Calculated properties

According to r2SCAN+rVV10 with HSE06 band edges, a rhombohedral CdCN2(01-12)/tetragonal ZnGa2S4(100) heterostructure, lattice match 2 has a VBO (CdCN2 − ZnGa2S4) of 2.33 eV and a CBO (CdCN2 − ZnGa2S4) of 2.36 eV.

At the r2SCAN+rVV10 with HSE06 band edges level, a chalcopyrite MgGeAs2(110)/tetragonal LaOF(100) heterostructure shows a VBO (MgGeAs2 − LaOF) of 3.01 eV and a CBO (MgGeAs2 − LaOF) of -1.87 eV.

At the r2SCAN+rVV10 with HSE06 band edges level, P42/nmc ZrO2(001) on Ia-3 Sc2O3(100) shows a VBO (ZrO2 − Sc2O3) of -0.579 eV and a CBO (ZrO2 − Sc2O3) of -0.572 eV.

At the r2SCAN+rVV10 with HSE06 band edges level, I213 Hg3S2Cl2(100) on I-42d CuPN2(101) shows a VBO (Hg3S2Cl2 − CuPN2) of -0.820 eV and a CBO (Hg3S2Cl2 − CuPN2) of -1.03 eV.

At the r2SCAN+rVV10 with HSE06 band edges level, P6322 BaAl2O4(0001) on P63/mmc MoTe2(0001) shows a VBO (BaAl2O4 − MoTe2) of -1.82 eV and a CBO (BaAl2O4 − MoTe2) of 2.61 eV.

At the r2SCAN+rVV10 with HSE06 band edges level, a cubic ZnSe(100)/cubic MgS(100) heterostructure shows a VBO (ZnSe − MgS) of 0.948 eV and a CBO (ZnSe − MgS) of -0.545 eV.

At the r2SCAN+rVV10 with HSE06 band edges level, a cubic AgCl(100)/cubic K2Pt(110) heterostructure, lattice match 3 shows a VBO (AgCl − K2Pt) of -1.18 eV and a CBO (AgCl − K2Pt) of -0.642 eV.

According to r2SCAN+rVV10 with HSE06 band edges, I4/mmm Ca4As2O(101) on P-3m1 Mg3Sb2(01-11), fit 2 has a VBO (Ca4As2O − Mg3Sb2) of 0.529 eV and a CBO (Ca4As2O − Mg3Sb2) of 1.87 eV.

According to r2SCAN+rVV10 with HSE06 band edges, a cubic GeTe(110)/cubic ZrO2(110) heterostructure, lattice match 3 has a VBO (GeTe − ZrO2) of 4.59 eV and a CBO (GeTe − ZrO2) of -0.127 eV.

According to r2SCAN+rVV10 with HSE06 band edges, P42/mnm TiO2(100) on I4/mcm KN3(101) has a VBO (TiO2 − KN3) of -0.949 eV and a CBO (TiO2 − KN3) of -3.09 eV.

At the r2SCAN+rVV10 with HSE06 band edges level, a rhombohedral RbDyS2(10-14)/tetragonal PbTiO3(210) heterostructure (remark: 4f levels left out) shows a VBO (RbDyS2 − PbTiO3) of 0.225 eV and a CBO (RbDyS2 − PbTiO3) of 0.507 eV.

According to r2SCAN+rVV10 with HSE06 band edges, P63/mmc SrCuAs(10-12) on P41212 MgAs4(101) has a VBO (SrCuAs − MgAs4) of 0.724 eV and a CBO (SrCuAs − MgAs4) of -0.154 eV.

According to r2SCAN+rVV10 with HSE06 band edges, a rhombohedral RbDyS2(10-11)/cubic Si(100) heterostructure (remark: 4f levels left out) has a VBO (RbDyS2 − Si) of -1.65 eV and a CBO (RbDyS2 − Si) of 0.369 eV.

At the r2SCAN+rVV10 with HSE06 band edges level, a tetragonal LaOF(001)/cubic Cu3NbSe4(100) heterostructure shows a VBO (LaOF − Cu3NbSe4) of -1.47 eV and a CBO (LaOF − Cu3NbSe4) of 2.78 eV.

At the r2SCAN+rVV10 with HSE06 band edges level, P-31m CaSb2O6(11-20) on Fd-3m Si(111), fit 2 shows a VBO (CaSb2O6 − Si) of -3.20 eV and a CBO (CaSb2O6 − Si) of 0.491 eV.

At the r2SCAN+rVV10 with HSE06 band edges level, a tetragonal SrAu2O4(110)/paraelectric BaAl2O4(0001) heterostructure, lattice match 2 shows a VBO (SrAu2O4 − BaAl2O4) of 0.752 eV and a CBO (SrAu2O4 − BaAl2O4) of -1.75 eV.

According to r2SCAN+rVV10 with HSE06 band edges, a monoclinic LaTaO4(001)/rhombohedral CaPtF6(01-12) heterostructure has a VBO (LaTaO4 − CaPtF6) of 1.47 eV and a CBO (LaTaO4 − CaPtF6) of 1.83 eV.

At the r2SCAN+rVV10 with HSE06 band edges level, a tetragonal ZrO2(101)/ε-GaSe(0001) heterostructure shows a VBO (ZrO2 − GaSe) of -1.92 eV and a CBO (ZrO2 − GaSe) of 1.99 eV.

At the r2SCAN+rVV10 with HSE06 band edges level, a tetragonal ZrO2(001)/pyrochlore Ca2Ta2O7(100) heterostructure shows a VBO (ZrO2 − Ca2Ta2O7) of -3.23 eV and a CBO (ZrO2 − Ca2Ta2O7) of -1.25 eV.

According to r2SCAN+rVV10 with HSE06 band edges, a cubic GaP(110)/tetragonal ZnGeP2(110) heterostructure has a VBO (GaP − ZnGeP2) of -0.0934 eV and a CBO (GaP − ZnGeP2) of 0.252 eV.

According to r2SCAN+rVV10 with HSE06 band edges, a rhombohedral KLuS2(0001)/rhombohedral Al2O3(0001) heterostructure has a VBO (KLuS2 − Al2O3) of 2.35 eV and a CBO (KLuS2 − Al2O3) of -2.57 eV.

At the r2SCAN+rVV10 with HSE06 band edges level, a rhombohedral KTbS2(10-14)/X1-La2SiO5(010) heterostructure (remark: 4f levels left out) shows a VBO (KTbS2 − La2SiO5) of 1.71 eV and a CBO (KTbS2 − La2SiO5) of -1.39 eV.

According to r2SCAN+rVV10 with HSE06 band edges, a cubic antiperovskite Ca3PN(110)/cubic Si(110) heterostructure has a VBO (Ca3PN − Si) of 0.0758 eV and a CBO (Ca3PN − Si) of 0.578 eV.

According to r2SCAN+rVV10 with HSE06 band edges, an orthorhombic PdSe2(001)/cubic GaAs(110) heterostructure has a VBO (PdSe2 − GaAs) of -0.0723 eV.

At the r2SCAN+rVV10 with HSE06 band edges level, R-3m CdCN2(01-12) on F-43m LuNiSb(110) shows a VBO (CdCN2 − LuNiSb) of -1.92 eV and a CBO (CdCN2 − LuNiSb) of 1.34 eV.

According to r2SCAN+rVV10 with HSE06 band edges, Fm-3m K2PdCl6(111) on P42/mnm MgF2(110) has a VBO (K2PdCl6 − MgF2) of 3.14 eV and a CBO (K2PdCl6 − MgF2) of -4.35 eV.

At the r2SCAN+rVV10 with HSE06 band edges level, an orthorhombic Sr3As4(110)/hexagonal InN(11-20) heterostructure shows a VBO (Sr3As4 − InN) of 0.965 eV and a CBO (Sr3As4 − InN) of 1.41 eV.

At the r2SCAN+rVV10 with HSE06 band edges level, a monoclinic HfSe3(001)/cubic Cs2SnCl6(110) heterostructure shows a VBO (HfSe3 − Cs2SnCl6) of 2.60 eV and a CBO (HfSe3 − Cs2SnCl6) of -0.497 eV.

According to r2SCAN+rVV10 with HSE06 band edges, an orthorhombic SrGd2O4(001)/cubic Ge(111) heterostructure (remark: 4f levels left out) has a VBO (SrGd2O4 − Ge) of -2.88 eV and a CBO (SrGd2O4 − Ge) of 1.54 eV.

According to r2SCAN+rVV10 with HSE06 band edges, I-42d CaGeN2(100) on Cm AlGa3N4(010) [wurtzite (11-20)] has a VBO (CaGeN2 − AlGa3N4) of 0.132 eV and a CBO (CaGeN2 − AlGa3N4) of 0.408 eV.

According to r2SCAN+rVV10 with HSE06 band edges, a tetragonal AlInP2(112) [zincblende (110)]/cubic Sc2O3(110) heterostructure has a VBO (AlInP2 − Sc2O3) of 2.57 eV and a CBO (AlInP2 − Sc2O3) of -0.931 eV.

At the r2SCAN+rVV10 with HSE06 band edges level, P63mc ZnO(11-20) on R-3m Ba3V2O8(0001) shows a VBO (ZnO − Ba3V2O8) of 0.889 eV and a CBO (ZnO − Ba3V2O8) of -1.93 eV.